First-principles data

Formula  Symmetry  Case  Method  Remark  Result
BCuSSe  I212121  As dopant on a S site (As_S), 1 in 8  HSE06  -  calculated largest eigenvalue gap in the neighborhood of the Fermi level 1.423 eV; calculated highest occupied to lowest unoccupied eigenvalue gap 0.848 eV; cell spin magnetic moment 1 Bohr magnetons; largest atomic spin magnetic moment 0.188 Bohr magnetons
LiMgPtSb  F-43m  neutral Pt on the Sb site (Pt_Sb), 32-atom cell  vdW-DF3-opt1  -  density of electronic states g(E) within roughly 0.4 eV on either side of the Fermi level 0.207 states/eV per atom
vanadium tetraphosphide (VP4)  C2/c  -  mBEEF  doubtful: it includes the strain energy of another functional's geometry  formation energy per atom -0.33 eV atom⁻¹
AuCs5P2  R-3m  -  r2SCAN  -  CBM effective mass 0.43 m_e
Cu2MgSi2Sr  C2/m  -  HSE06  -  volume per atom 18.5 Å³ per atom
Ca2MgNi2  Immm  -  PBEsol  -  formation energy per atom -0.12 eV atom⁻¹
AlBaPdSr  R3m  (11-20)-oriented surface, 8.8 Å film  r2SCAN  -  work function Φ 2.73 eV
AsScSe  Pnma  (0 0 1)-oriented surface, 4.5 Å film  LDA  -  ionization potential (IP) 5.60 eV
Ruddlesden-Popper strontium orthotitanate  I4/mmm  (1 0 0)-oriented surface, 9.7 Å film  HISS  -  calculated lowest direct bandgap 4.438 eV
MoNi2  P6/mmm  (10-11)-oriented surface, 10.2 Å film  HSE06  -  density of electronic states g(E) within roughly 0.2 eV on either side of the Fermi level 0.560 states/eV per atom
CCrNZr  R3m  neutral H interstitial defect (H_i), 28-atom cell  r2SCAN+rVV10  not the ground state  density of electronic states g(E) within roughly 0.4 eV on either side of the Fermi level 0.206 states/eV per atom; degree of spin polarisation around EF 36.99 %; cell spin magnetic moment 19.22 Bohr magnetons; largest atomic spin magnetic moment 2.537 Bohr magnetons
AlAu8  I4/mmm  (1 0 1)-oriented surface, 3.6 Å film  PBEsol  -  work function Φ 5.23 eV